{"formula": "GaIn8Mg6", "sg": "R-3", "case": "neutral In self-interstitial, 30-atom cell", "xc": "rVV10", "density of states within about 0.4 eV of the Fermi level [states/eV per atom]": 0.407}
{"formula": "GaAl3B8", "sg": "Fmmm", "xc": "OFR2", "density of states within about 0.4 eV of the Fermi level [states/eV per atom]": 0.132}
{"formula": "AgPdMgSr", "sg": "R3m", "xc": "HSE06 hybrid DFT", "density of states within about 0.4 eV of the Fermi level [states/eV per atom]": 0.333}
{"formula": "Ir12Hf3Sc", "sg": "P4/mmm", "xc": "v2-sregTM", "density of states within about 0.4 eV of the Fermi level [states/eV per atom]": 0.819}
{"formula": "SnSi3C", "sg": "Imm2", "xc": "r2SCAN+SOC", "density of states within about 0.4 eV of the Fermi level [states/eV per atom]": 0.078}
{"formula": "AlFe5", "sg": "C2/m", "case": "Pt at the Fe position (next to 8 Fe), 1 in 20", "xc": "DFT (PBEsol)", "density of states within about 0.4 eV of the Fermi level [states/eV per atom]": 0.991, "spin polarisation near the Fermi level [%]": -23.29, "net spin moment of the cell [μB]": 39.62, "largest spin moment on one atom [μB]": 2.292}
{"formula": "Zr4Hf16C15N", "sg": "Cm", "xc": "r2SCAN meta-GGA", "density of states within about 0.4 eV of the Fermi level [states/eV per atom]": 0.276}
{"formula": "Ga4Au3PdBa2", "sg": "P-4m2", "case": "neutral Ga vacancy (site 1 of 3), 30-atom cell", "xc": "BEEF-vdW", "density of states within about 0.4 eV of the Fermi level [states/eV per atom]": 0.562}
{"formula": "Y3Ag2Si4", "sg": "C2/m", "case": "Ge substituting for Si (next to 2 Ag and 1 Si), 1 in 12", "xc": "r2SCAN+rVV10+SOC", "density of states within about 0.4 eV of the Fermi level [states/eV per atom]": 0.339}
{"formula": "Pt3Sc2Ca", "sg": "P4/mmm", "case": "Ag at the Pt position (14-fold site), 1 in 12", "xc": "DFT (PBEsol)", "density of states within about 0.4 eV of the Fermi level [states/eV per atom]": 0.522}
{"formula": "InTa4C2As", "sg": "P-6m2", "case": "neutral In on the As site, 32-atom cell", "xc": "r2SCAN-L", "density of states within about 0.4 eV of the Fermi level [states/eV per atom]": 0.372}
{"formula": "PtInF6", "sg": "C2/m", "case": "Ge substituting for In, 1 in 4", "xc": "rVV10", "density of states within about 0.4 eV of the Fermi level [states/eV per atom]": 0.368}
{"formula": "Rh4NiPt3Ge4", "sg": "P-43m", "xc": "r2SCAN meta-GGA", "density of states within about 0.4 eV of the Fermi level [states/eV per atom]": 0.389, "energy of mixing from RhPtGe and RhNiGe in the F-43m structure [meV/atom]": 8.927}
{"formula": "GaAlNi8Y4Ge6", "sg": "I-42m", "xc": "DFT-LDA", "density of states within about 0.4 eV of the Fermi level [states/eV per atom]": 0.612}
{"formula": "ZnNi4U", "sg": "F-43m", "case": "Cu at the Ni position, 1 in 16", "xc": "optPBE-vdW", "density of states within about 0.4 eV of the Fermi level [states/eV per atom]": 1.646}
{"formula": "LaPt4Ag", "sg": "F-43m", "xc": "MS0", "density of states within about 0.4 eV of the Fermi level [states/eV per atom]": 0.591}